Computed values

H_i in low-density a-InGaZnO4 (ρ = 4.75 g/cm³) (168-atom cell, configuration 7) was studied in HSE06 + transition-state theory with r2SCAN prefactors (remark: a learned potential made the glass; the activation energy is too high, to judge by measurements), where its activation energy of the defect's diffusivity (charge +1, 100 to 400 °C) equals 1.60 eV and its log10 of the diffusivity's Arrhenius prefactor in cm²/s (charge +1, 100 to 400 °C) equals -0.9.